Crystal; Symmetry; Method; Remark; ΔH_mix relative to NaN₃ (C2/m) and KN₃ (C2/m) [meV/atom]
K₂N₉Na; C2/m, No. 12; LDA; doubtful: it includes the strain energy of another functional's geometry; 4.386